{"compound": "Ba2O6SrW", "space_group": "R-3", "system": "interstitial hydrogen", "method": "r2SCAN with HSE06 band edges", "E_ZPL (hole capture, initial charge 0) [eV]": 3.90, "reorganisation energy λ for hole capture by a centre of charge 0 [eV]": 0.99, "average phonon energy ⟨ħω⟩ for hole trapping at a defect of charge 0 [meV]": 77, "lower limit of the Huang-Rhys parameter for hole capture at q = 0": 12.9, "classical barrier height Eb for nonradiative h⁺ capture at q = 0 [eV]": 2.15, "PL band maximum ħω_max for radiative capture of a VBM hole in charge state 0 [eV]": 2.91}